Simulation summary

Within DFT-r2SCAN, Ti2W10Re3Mn (space group R-3m) is found to have a mass density of 17.14 g cm⁻³, a ΔE vs. competing phases of 86 meV atom⁻¹, an atomisation energy per atom of 7.27 eV per atom and a density of states at the Fermi level of 0.48 per eV per atom.

cubic Hg3(BH4)2Te2 (space group I213) was studied in r2SCAN+rVV10, where its mass density equals 6.29 g cm⁻³ and its atomisation energy per atom equals 2.53 eV per atom.

Within r2SCAN+rVV10, orthorhombic Cu3PdSbSe5 (space group P212121) is found to have a mass density of 5.98 g cm⁻³, a ΔE vs. competing phases of 91 meV atom⁻¹, an atomisation energy per atom of 3.49 eV per atom and a density of states at the Fermi level of 0.36 per eV per atom.

Within r2SCAN+rVV10, monoclinic titanium oxynitrate (space group C2/m) is found to have a mass density of 2.53 g cm⁻³, a ΔE vs. competing phases of 23 meV atom⁻¹ and an atomisation energy per atom of 4.61 eV per atom.

Within r2SCAN+rVV10, Zn2TeSe (space group Pna21) is found to have a mass density of 5.56 g cm⁻³, a ΔE vs. competing phases of 17 meV atom⁻¹ and an atomisation energy per atom of 2.81 eV per atom.

triclinic BaRh2SiS6 (space group P-1) was studied in DFT-r2SCAN, where its mass density equals 4.23 g cm⁻³, its ΔE vs. competing phases equals 29 meV atom⁻¹ and its atomisation energy per atom equals 4.60 eV per atom.

rhombohedral Sc3N (space group R3m) was studied in DFT-r2SCAN, where its mass density equals 3.43 g cm⁻³, its ΔE vs. competing phases equals 23 meV atom⁻¹, its atomisation energy per atom equals 5.30 eV per atom and its density of states at the Fermi level equals 0.47 per eV per atom.

Within r2SCAN+rVV10, monoclinic Ta2VBi (space group Cm) is found to have a mass density of 12.34 g cm⁻³, a ΔE vs. competing phases of 77 meV atom⁻¹, an atomisation energy per atom of 6.02 eV per atom and a density of states at the Fermi level of 0.87 per eV per atom.

monoclinic titanium nitride fluoride (space group P21/c) (no spin) was studied in DFT-r2SCAN, where its mass density equals 3.93 g cm⁻³ and its atomisation energy per atom equals 5.92 eV per atom.

hexagonal Ti3C (space group P63/mmc) was studied in DFT-r2SCAN, where its mass density equals 4.52 g cm⁻³, its ΔE vs. competing phases equals 55 meV atom⁻¹, its atomisation energy per atom equals 5.93 eV per atom and its density of states at the Fermi level equals 0.60 per eV per atom.

monoclinic Zn2MoO5 (space group C2) was studied in DFT-r2SCAN, where its mass density equals 5.64 g cm⁻³, its ΔE vs. competing phases equals 52 meV atom⁻¹ and its atomisation energy per atom equals 4.69 eV per atom.

tetragonal Ti2MnFeRuCu (space group P4/mmm) was studied in DFT-r2SCAN, where its mass density equals 7.46 g cm⁻³, its ΔE vs. competing phases equals 110 meV atom⁻¹, its atomisation energy per atom equals 4.86 eV per atom and its density of states at the Fermi level equals 0.56 per eV per atom.